RPBE + Boltzmann transport with electron-phonon scattering run on Au (space group Fm-3m) (remark: the same calculation in r2SCAN missed its lab check on Hall coefficients for a constant mean free path) finished: ordinary weak-field Hall coefficient at 295 K (negative if electron-like) = -0.857 ×10⁻¹⁰ m³/C, phonon-limited Hall mobility at 295 K = 26 cm²/(V s)
LAK + Boltzmann transport with a constant mean free path run on B2 LaMg, r2SCAN-optimized geometry (remark: the same calculation in r2SCAN missed its lab check) finished: ordinary weak-field Hall coefficient at 295 K (negative if electron-like) = -0.849 ×10⁻¹⁰ m³/C
HSE06 + Boltzmann transport with a constant mean free path run on AgAuCd2 (space group Fm-3m), r2SCAN structure (remark: the same calculation in r2SCAN missed its lab check; the lattice has imaginary phonons at 295 K in one or more functionals) finished: ordinary weak-field Hall coefficient at 295 K (negative if electron-like) = 0.588 ×10⁻¹⁰ m³/C
PBEsol + Boltzmann transport with a constant relaxation time run on orthorhombic CaCdPt (space group #62), relaxed using the r2SCAN functional, b the shortest axis and c the longest (remark: the same calculation in r2SCAN missed its lab check on Hall coefficients for a constant mean free path) finished: ordinary weak-field Hall coefficient at 295 K (negative if electron-like) (field along a) = 0.745 ×10⁻¹⁰ m³/C, ordinary weak-field Hall coefficient at 295 K (negative if electron-like) (field along b) = -1.42 ×10⁻¹⁰ m³/C, ordinary weak-field Hall coefficient at 295 K (negative if electron-like) (field along c) = -0.375 ×10⁻¹⁰ m³/C, ordinary weak-field Hall coefficient at 295 K (negative if electron-like) (averaged over directions) = -0.349 ×10⁻¹⁰ m³/C
r2SCAN + spin-orbit coupling + Boltzmann transport with a constant mean free path run on hexagonal SiSrZn (space group #194), r2SCAN-optimized geometry (remark: the same calculation in r2SCAN missed its lab check; the mean Hall coefficient's sign depends on the scattering that is assumed; may not be converged; so anisotropic that a polycrystal's value can lie far from the mean) finished: ordinary weak-field Hall coefficient at 295 K (negative if electron-like) (field along a) = -23.2 ×10⁻¹⁰ m³/C, ordinary weak-field Hall coefficient at 295 K (negative if electron-like) (field along c) = 3.58 ×10⁻¹⁰ m³/C, ordinary weak-field Hall coefficient at 295 K (negative if electron-like) (averaged over directions) = -14.3 ×10⁻¹⁰ m³/C
r2SCAN + Boltzmann transport with a constant relaxation time run on monoclinic As3Mo2 (space group #12), r2SCAN-optimized geometry with lattice parameters b < c < a (remark: this method missed its lab check on Hall coefficients for a constant mean free path; a component's sign depends on the scattering that is assumed; so anisotropic that a polycrystal's value can lie far from the mean) finished: ordinary weak-field Hall coefficient at 295 K (negative if electron-like) (averaged over directions) = 6.07 ×10⁻¹⁰ m³/C
HSE06 + Boltzmann transport with a constant mean free path run on tetragonal In3MgSr (space group #119), r2SCAN-optimized geometry (remark: the same calculation in r2SCAN missed its lab check; so anisotropic that a polycrystal's value can lie far from the mean) finished: ordinary weak-field Hall coefficient at 295 K (negative if electron-like) (field along a) = -0.836 ×10⁻¹⁰ m³/C, ordinary weak-field Hall coefficient at 295 K (negative if electron-like) (field along c) = -0.629 ×10⁻¹⁰ m³/C, ordinary weak-field Hall coefficient at 295 K (negative if electron-like) (averaged over directions) = -0.767 ×10⁻¹⁰ m³/C
LAK + Boltzmann transport with a constant mean free path run on hexagonal AuInLu (space group #189), r2SCAN-optimized geometry (remark: the same calculation in r2SCAN missed its lab check; so anisotropic that a polycrystal's value can lie far from the mean) finished: ordinary weak-field Hall coefficient at 295 K (negative if electron-like) (field along a) = 2.75 ×10⁻¹⁰ m³/C, ordinary weak-field Hall coefficient at 295 K (negative if electron-like) (field along c) = 52.9 ×10⁻¹⁰ m³/C, ordinary weak-field Hall coefficient at 295 K (negative if electron-like) (averaged over directions) = 19.5 ×10⁻¹⁰ m³/C
HSE06 + Boltzmann transport with a constant relaxation time run on orthorhombic BIrLi (space group #70), r2SCAN-relaxed structure, a < b < c (remark: the same calculation in r2SCAN missed its lab check on Hall coefficients for a constant mean free path) finished: ordinary weak-field Hall coefficient at 295 K (negative if electron-like) (field along a) = 13.9 ×10⁻¹⁰ m³/C, ordinary weak-field Hall coefficient at 295 K (negative if electron-like) (field along b) = 16.1 ×10⁻¹⁰ m³/C, ordinary weak-field Hall coefficient at 295 K (negative if electron-like) (field along c) = -28.4 ×10⁻¹⁰ m³/C, ordinary weak-field Hall coefficient at 295 K (negative if electron-like) (averaged over directions) = 0.528 ×10⁻¹⁰ m³/C
PBEsol + Boltzmann transport with a constant mean free path run on Ni3Sn-type La3Al (space group P63/mmc), r2SCAN structure (remark: the same calculation in r2SCAN missed its lab check; a component's sign depends on the scattering that is assumed) finished: ordinary weak-field Hall coefficient at 295 K (negative if electron-like) (field along a) = -0.399 ×10⁻¹⁰ m³/C, ordinary weak-field Hall coefficient at 295 K (negative if electron-like) (field along c) = -3.64 ×10⁻¹⁰ m³/C, ordinary weak-field Hall coefficient at 295 K (negative if electron-like) (averaged over directions) = -1.48 ×10⁻¹⁰ m³/C
LAK + Boltzmann transport with a constant mean free path run on Sc2MgGa2 (space group P4/mbm), r2SCAN structure (remark: the same calculation in r2SCAN missed its lab check) finished: ordinary weak-field Hall coefficient at 295 K (negative if electron-like) (field along a) = 3.02 ×10⁻¹⁰ m³/C, ordinary weak-field Hall coefficient at 295 K (negative if electron-like) (field along c) = -5.37 ×10⁻¹⁰ m³/C, ordinary weak-field Hall coefficient at 295 K (negative if electron-like) (averaged over directions) = 0.227 ×10⁻¹⁰ m³/C
LAK + Boltzmann transport with a constant relaxation time run on NiAs-type BiNi, r2SCAN-optimized geometry (remark: the same calculation in r2SCAN missed its lab check on Hall coefficients for a constant mean free path) finished: ordinary weak-field Hall coefficient at 295 K (negative if electron-like) (field along a) = -0.492 ×10⁻¹⁰ m³/C, ordinary weak-field Hall coefficient at 295 K (negative if electron-like) (field along c) = -1.59 ×10⁻¹⁰ m³/C, ordinary weak-field Hall coefficient at 295 K (negative if electron-like) (averaged over directions) = -0.857 ×10⁻¹⁰ m³/C